ε-Ag$_3$Sn in Pmmn, #59, (001) slab; RPBE; adsorption energy of S by RPBE: -0.08 eV